DFT results

Cl (space group I-43m) by HSE06+D3 -> computed Eg^dir 3.778 eV